## Ga₃As₂Sb (P31m), (101̄0)-oriented surface, film thickness 12.3 Å
DFT-HSE06 results
computed electronic band gap: 1.49 eV

## CaPdAgSi₂, (100)-oriented slab, approximately 10 Å thick, with Cd on the outermost Ag sites
DFT-HSE06 results
computed electronic band gap: 0.00 eV

## RbAlO2 (I-42d), (110) surface, 15.8 Å film
rMS-RPBEl results
computed electronic band gap: 3.35 eV

## Nb₄O₅ (P4₂/nmc)
PBEsol+DMFT results
computed electronic band gap: 0.00 eV

## Li₆UO₆ (R3̄m)
DFT-PBEsol results
computed electronic band gap: 2.21 eV

## Pd5Ag4Zn (P4/mmm)
DFT-r2SCAN results
computed electronic band gap: 0.00 eV

## Y₃Sc₂InN₆ (C2/m)
HSE12 results
computed electronic band gap: 2.02 eV

## Sb₂OS₂ (Cmc2₁)
DFT-PBEsol results
computed electronic band gap: 0.44 eV

## K2CdGeSe4 (I-42m)
HISS results
computed electronic band gap: 3.15 eV

## L12 HfIr₃
TM results
computed electronic band gap: 0.00 eV

## LaY₅Al₄ (P4/mmm)
r2SCAN+rVV10 results
computed electronic band gap: 0.00 eV

## BaHBrCl (Pm)
DSH results
computed electronic band gap: 7.85 eV

## ordered Hf₀.₇₅Ti₀.₂₅Bi (Pmmn)
rVV10 results
computed electronic band gap: 0.00 eV

## KIrF₆, (112̄0)-oriented slab, thickness ≈ 8 Å, indices referred to the ordered cell, Br substituted for the outermost F
DFT-HSE06 results
remark: doubtful: the cells may be in different spin or electronic states, so their differences needn't come from the stated change
computed electronic band gap: 0.92 eV

## La₃AuAl₃Si₂ (P6̄2m), (101̄0)-oriented surface, film thickness 6.2 Å
DFT-r2SCAN results
computed electronic band gap: 0.00 eV

## HgI₂ (I4₁/amd), freestanding sheet, 1-layer
HISS results
computed electronic band gap: 3.27 eV
experiment: bulk HgI2 (alpha, tetragonal): band gap 2.13 eV

## Ca₆HfSe₈ (Fm3̄m)
LAK results
computed electronic band gap: 2.50 eV

## Sr₃Fe₂SnO₉ (P3̄m1)
DFT-HSE06 results
computed electronic band gap: 0.00 eV

## SrLaPt2P2 (P-3m1)
MS-B86bl results
computed electronic band gap: 0.00 eV

## Ni₄ZnO₅ (C2/m), (100)-oriented surface, film thickness 8.5 Å
DFT-PBEsol results
remark: not the ground state
computed electronic band gap: 0.00 eV

## CaAs₂ (P2₁/m), (010)-oriented surface, film thickness 7.5 Å
WC results
computed electronic band gap: 0.00 eV

## Co4Pt (I4/m), (110) surface, 12.0 Å film
DFT-HSE06 results
computed electronic band gap: 0.00 eV

## Y₂SnTe₄ (C2/m), (001)-oriented surface, film thickness 6.8 Å
HSE12s+SOC results
computed electronic band gap: 0.00 eV

## Fe₂P₂O₇ (C2/m)
r2SCAN+rVV10 results
computed electronic band gap: 0.26 eV